Calculated properties

PBEsol+SOC predicts that NiCoSi (P4/nmm) (lattice parameters set to RuCoSi values) has a magnetic moment of 0.13 μ_B/atom.
hybrid DFT (HSE06) predicts that PbRuO$_3$ (Pnma) has a magnetic moment of 0.40 μ_B/atom.
BEEF-vdW gives NiCo$_4$Ge$_2$ (R-3m) ((0001) plane strained biaxially by +1.5%) a magnetic moment of 0.30 μ_B/atom.
TM gives Fe$_3$Ni (Pm-3n) a magnetic moment of 2.13 μ_B/atom.
hybrid DFT (HSE06) predicts that Mg$_6$MnAs$_2$ (P-62m) has a magnetic moment of 0.47 μ_B/atom.
hybrid DFT (HSE06) gives PuPd$_2$Si$_2$ (I4/mmm) ((110) plane strained biaxially by +0.8%) a magnetic moment of 0.00 μ_B/atom.
PBEsol+SOC predicts that Ba$_2$MnP$_2$O$_8$ (C2/m) ((001) plane strained biaxially by +1.6%) has a magnetic moment of 0.38 μ_B/atom.
DFT-LDA predicts that tetragonal CeAu2Si2 (I4/mmm, tetragonal) has a magnetic moment of 0.12 μ_B/atom.
DFT (PBEsol) predicts that Ru$_4$IrCo (P3m1) (uniaxial strain ε = -1.6% along [11-20]) has a magnetic moment of 0.20 μ_B/atom.
rMS-RPBEl gives Ru3Ag2Co7 (P3m1) a magnetic moment of 0.97 μ_B/atom.
hybrid DFT (HSE06) gives Na3MnCl5 (I4/mcm) a magnetic moment of 0.56 μ_B/atom.
vdW-DF2 gives Mn$_2$Ga$_2$Si (P-3m1) (AFM, alternating (11-20) planes) a magnetic moment of 0.00 μ_B/atom.
DFT (r2SCAN) gives PbReF$_6$ (R-3m) a magnetic moment of 0.38 μ_B/atom.
LDA+U predicts that Cu$_2$CoCrO$_4$ (P-3m1) (UUD spin structure) has a magnetic moment of 0.12 μ_B/atom.
SCAN+rVV10 predicts that UAuAs2 (P4/nmm) has a magnetic moment of 0.57 μ_B/atom.
r²SCAN+rVV10 gives Sn$_2$MnSe$_3$S$_3$ (Cm) ((001) plane strained biaxially by +0.5%) a magnetic moment of 0.33 μ_B/atom.